Q: What does EAM (force field) give for the (11$\bar{2}$0) CuNiCo$_{2}$ surface [R3m, #160] (3.7 Å film)?
A: The surface energy γ is 2.11 J/m2.

Q: What does HSE06 give for PbSr$_{7}$O$_{8}$ [Fm$\bar{3}$m, #225] (remark: doubtful: it includes the strain energy of another functional's geometry)?
A: The formation energy referenced to the Pbcm phases of PbO and SrO is 16.89 meV atom⁻¹.